Simulation summary

- Gd2Si2O7 (P21/c), (010) surface, 5.5 Å film: HISS total magnetic moment per atom 1.3 Bohr magnetons per atom
- orthorhombic Cu<sub>2</sub>GeSe<sub>3</sub>, Se-site Te (next to 2 Cu and 2 Ge), 1/15 substitution: r2SCAN+SOC electronic DOS in a window of about ±0.4 eV centered on the Fermi energy 0.159 states/eV per atom
- B2 VRu (Pm-3m), Mo substituting for V, 1 in 16: PBEsol electronic DOS in a window of about ±0.4 eV centered on the Fermi energy 1.329 states/eV per atom
- TiW<sub>2</sub>Si<sub>2</sub>C<sub>5</sub> (P3m1), Si-site Ga (site 2 of 2), 1/8 substitution: PBEsol electronic DOS in a window of about ±0.4 eV centered on the Fermi energy 0.377 states/eV per atom
- CoNbP (010) (Pnma), slab thickness = 7.1 Å: HISS E<sub>vac</sub> − E<sub>VBM</sub> 4.5 eV
- Rh<sub>4</sub>Mo (I4/m): SevenNet-l3i5 (machine-learned potential) ΔE<sub>f</sub> -0.2 eV atom⁻¹
- Al<sub>2</sub>Co<sub>2</sub>Ir<sub>2</sub>MnHf (P-4m2), neutral Co-on-Hf antisite, 32-atom supercell: AM05 electronic DOS in a window of about ±0.4 eV centered on the Fermi energy 0.486 states/eV per atom, spin polarization P close to the Fermi level 14.90 %, total magnetization of the cell 22.74 μB, largest local magnetic moment (spin contribution) 3.189 μB
- Ga6AlAs7 (C2), neutral F interstitial, 56-atom cell, from the pure elements: PBEsol ΔE<sub>f</sub> -2.3 eV
- SnAuSb<sub>2</sub> (100) (Cmmm), slab thickness = 8.8 Å: vdW-DF3-opt2 (remark: doubtful) electronic DOS in a window of about ±0.2 eV centered on the Fermi energy 0.782 states/eV per atom
- Mn<sub>2</sub>Si<sub>3</sub>Ge (Amm2): r²SCAN total magnetic moment per atom 0.3 Bohr magnetons per atom
- In2SeS (Pmn21), (110) surface, 3.8 Å film: vdW-DF3-opt1 (remark: doubtful: it includes the strain energy of another functional's geometry) surface energy σ 0.4 J/m^2
- Co<sub>8</sub>NbZr<sub>3</sub> (R3m): AM05 electronic DOS in a window of about ±0.4 eV centered on the Fermi energy 1.334 states/eV per atom
- Nb<sub>2</sub>Ti<sub>2</sub>CN<sub>3</sub> (010) (C2/m), slab thickness = 7.6 Å: r2SCAN+SOC electron work function 3.2 eV
- InAg<sub>2</sub>Zr (Fm-3m): PBEsol ΔE<sub>f</sub> -0.2 eV atom⁻¹
- Al<sub>4</sub>Ir<sub>2</sub>Mn (0001) (R-3m), slab thickness = 6.7 Å: PBEsol+SOC (remark: doubtful) total magnetic moment per atom 0.4 Bohr magnetons per atom
- Sn<sub>3</sub>In<sub>3</sub>Y<sub>10</sub> (P-62m): HSE12 electronic DOS in a window of about ±0.4 eV centered on the Fermi energy 0.429 states/eV per atom
- Pb<sub>3</sub>Y<sub>6</sub>GeSi<sub>4</sub> (P1): PBEsol mean atomic volume 23 Å³/atom
- Ru<sub>4</sub>NbTa<sub>3</sub> (P4/mmm), Ru-site Ni (site 1 of 4), 12.5% Ni doping: HSE06 electronic DOS in a window of about ±0.4 eV centered on the Fermi energy 0.561 states/eV per atom
- Sn<sub>2</sub>V (0001) (P6<sub>2</sub>22), slab thickness = 4.9 Å: PBEsol+DMFT largest screened d-shell local moment in the paramagnetic phase 3.181 μB, maximum equal-time d-shell moment 3.424 μB
- Cd<sub>3</sub>MgS<sub>2</sub>Se<sub>2</sub> (Cm): HSE06 calculated E<sub>gap</sub> 1.9 eV
- BiIn2GaS6 (P21/m), (010) surface, 7.6 Å film: PBEsol surface energy σ 0.4 J/m^2
- Zn<sub>4</sub>Ag<sub>4</sub>Au<sub>5</sub> (110) (I4/m), slab thickness = 14.2 Å: PBEsol surface energy σ 1.2 J/m^2
- tetragonal Heusler SnRh<sub>2</sub>Fe (100), slab thickness = 6.1 Å: PBEsol electron work function 4.6 eV
- SbTeSe (100) (C2/m), slab thickness = 6.3 Å: HSE06 (remark: doubtful: it includes the strain energy of another functional's geometry) surface energy σ 0.2 J/m^2